DFT results

The (101) surface of Sr5AgZn4 (space group P4/mmm) (3.7 Å film) was studied in hybrid DFT (HSE06), where its DOS within ~0.2 eV of E$_{F}$ equals 0.712 states/eV per atom. Within r²SCAN+D3(BJ), a neutral native N interstitial in Ga$_{7}$N$_{2}$P$_{3}$As$_{2}$ (space group P1) (28-atom cell, from the pure elements) is found to have an E$_{form}$ of 1.88 eV. Sc$_{2}$InSe (11$\bar{2}$0) (space group R$\bar{3}$m) (3.6 Å film) was studied in HISS, where its DOS within ~0.2 eV of E$_{F}$ equals 0.511 states/eV per atom. Within DFT (r2SCAN), CrRh$_{2}$ (10$\bar{1}$0) (space group P6$_{3}$/mmc) (6.9 Å film) (remark: doubtful) is found to have a surface energy γ of 2.23 J/m^2. HfSnPtS$_{2}$Se$_{4}$ (space group Cm) was studied in rev-vdW-DF2, where its formation enthalpy equals -0.73 eV/atom. LaIrRhAs$_{2}$ (100) (space group P4/nmm) (8.6 Å film) was studied in rev-vdW-DF2, where its work function φ equals 4.17 eV. Within DFT (PBEsol), substitutional Ga on the Zn site in BaNi$_{3}$Zn$_{2}$ (space group P6/mmm) (8.33% Ga) is found to have a DOS within ~0.4 eV of E$_{F}$ of 0.495 states/eV per atom. ordered Cd$_{0.25}$Zn$_{0.75}$Te (11$\bar{2}$0) (space group R3m) (8.7 Å film) was studied in PBEsol+D3, where its IP equals 5.32 eV. Pb$_{2}$BiBr (space group R$\bar{3}$m) was studied in DFT (PBEsol), where its mean atomic volume equals 33.3 Å³/atom. SrMg$_{6}$Zn$_{4}$ (space group P$\bar{6}$m2) was studied in DFT (r2SCAN), where its mean atomic volume equals 21.1 Å³/atom. Substitutional Co on the Ni site (6-fold site) in LaNiIn (space group P31m) (1 in 9) was studied in HISS, where its DOS within ~0.4 eV of E$_{F}$ equals 0.560 states/eV per atom. Within DFT (r2SCAN), Y$_{2}$Ni$_{2}$O$_{5}$ (space group P4$_{2}$/m) is found to have an electron band mass of 2.31 mₑ. A neutral In monovacancy (site 2 of 2) in CsYIn$_{2}$Br$_{6}$ (space group R3) (30-atom cell) was studied in hybrid DFT (HSE06), where its computed largest eigenvalue gap in the neighborhood of the Fermi level equals 2.093 eV, its computed gap between the highest occupied and lowest unoccupied levels equals 1.018 eV, its net magnetic moment of the simulation cell (spin only) equals 1 μB and its maximum site-projected spin moment equals 0.380 μB. A neutral native C interstitial in Ti$_{3}$HfCN$_{3}$ (space group Amm2) (32-atom cell) was studied in r²SCAN+SOC, where its DOS within ~0.4 eV of E$_{F}$ equals 0.334 states/eV per atom. Substitutional Ru on the Pb site (site 2 of 2) in Pb$_{3}$O$_{4}$ (space group Pbam) (1 in 12) was studied in DFT (r2SCAN), where its computed largest eigenvalue gap in the neighborhood of the Fermi level equals 0.626 eV and its computed gap between the highest occupied and lowest unoccupied levels equals 0.626 eV. In experiments on undoped Pb3O4 (red lead, P42/mbc), the band gap is 2.14 eV. Bi$_{3}$PS$_{3}$ (010) (space group P2$_{1}$/m) (10.2 Å film) was studied in DFT-LDA (remark: doubtful: it includes the strain energy of another functional's geometry), where its surface energy γ equals 0.70 J/m^2. Within r²SCAN+D3(BJ)-ATM, baryte (BaSO$_{4}$) is found to have a computed energy band gap of 7.09 eV. Sr2CaSnTe4 (space group P2/m) was studied in DFT (PBEsol), where its mean atomic volume equals 33.9 Å³/atom. Cs$_{2}$KCrBr$_{6}$ (110) (space group Fm$\bar{3}$m) (11.8 Å film) was studied in DFT (r2SCAN), where its net magnetization equals 0.30 μ_B/atom. Substitutional Nb on the Hf site in HfCu$_{2}$ (space group I4/mmm) (1 in 9) was studied in AM05, where its DOS within ~0.4 eV of E$_{F}$ equals 0.467 states/eV per atom. ZrTeHI (space group R3m) was studied in HISS, where its computed energy band gap equals 2.07 eV. In6AlP2As5 (space group Cm) was studied in rMS-RPBEl, where its computed largest eigenvalue gap in the neighborhood of the Fermi level equals 0.301 eV and its computed gap between the highest occupied and lowest unoccupied levels equals 0.301 eV. Substitutional Ag on the Cu site in Ba$_{2}$CuO$_{4}$ (space group I4/mmm) (1 in 5) was studied in DFT (r2SCAN), where its DOS within ~0.4 eV of E$_{F}$ equals 0.481 states/eV per atom. Within hybrid DFT (HSE06), Sc substituting for Ta (site 2 of 3) in Ta3Nb2VC6 (space group P3m1) (1 in 12) (remark: doubtful: the cells may differ in a second way, such as a distortion that only some of them made, so their differences needn't come from the stated change) is found to have an energy of substitution of -0.87 eV.